Calculated properties

FeF3 (space group P6322, #182) by HSE06 => enthalpy of formation -2.66 eV per atom; vs measured: FeF3 (R-3c): formation enthalpy -1042.3 kJ/mol (298 K)
CsAgPtTe2 (space group P2/m) by r2SCAN => G 12 GPa, tensile modulus 31 GPa
GeO2 (space group P-6m2) by HSE06 => computed energy gap 1.25 eV; vs measured: GeO2 (rutile, P42/mnm): band gap 4.68 eV
LiCuTa2O6 (space group R3, #146) by r2SCAN => average volume per atom 10.8 A^3/atom
PtC2O2Cl2 (space group P-1, #2) by r2SCAN+D4 => enthalpy of formation -0.74 eV per atom
Co3Se4O10Cl2 (space group C2/m, #12) by r2SCAN+U => computed smallest direct band-gap energy Eg,dir 3.28 eV
YPt2Al (space group R-3m, #166) by PBE => enthalpy of formation -1.17 eV per atom
EuNiGa4 (space group Cmcm, #63) by r2SCAN => magnetic moment per atom 0.00 μB/atom